PBEsol run on NiAgCu2(11-20) (space group No. 166), 5.2 Å film finished: mean density of states in a window of roughly ±0.2 eV centred on E_F = 0.761 states/eV per atom, spin polarization around the Fermi energy = -38.34 %, largest local spin magnetic moment μ_spin = 0.434 μ_B